Calculated properties

Task: estimate the LDA result for Ag2S3 (silver sulfide) in #43.
Answer: calculated E_g (direct) 0.768 eV

Q: What does r2SCAN+rVV10 give for a two-dimensional (2D) nanosheet of Ca2CdI6 (calcium cadmium iodide) in #162 (2L)?
A: The cleavage energy is 0.18 J m⁻².

Task: estimate the r²SCAN result for ScBiO3 (scandium bismuth oxide) in #2.
Answer: median of the optical transition energies 6.709 eV

Task: estimate the r²SCAN result for Y2Ir3PdGa4 in P-4m2.
Answer: N(E) within ~0.4 eV of E_F 0.513 states/eV per atom

Q: What does HSE06 give for the (100) face of Pd7InSb2 (palladium indium antimonide) in #139 (6.0 Å thick film)?
A: The N(E) within ~0.2 eV of E_F is 0.263 states/eV per atom.

Q: What does MS1 give for an Au_Pd^{×} center (site 2 of 5) in Nb-Pd-Au compound NbPd14Au in #123 (32-atom host supercell)?
A: The N(E) within ~0.4 eV of E_F is 1.041 states/eV per atom.

Task: estimate the GGA-PBEsol result for a Ti_Au center in auricupride (AuCu3) (1/8 substitution) (remark: doubtful).
Answer: substitutional energy 0.13 eV

Task: estimate the r2SCAN+rVV10 result for Pb5Se2Te3(11-20) in #166 (6.7 Å thick film).
Answer: ionization potential (IP) 4.55 eV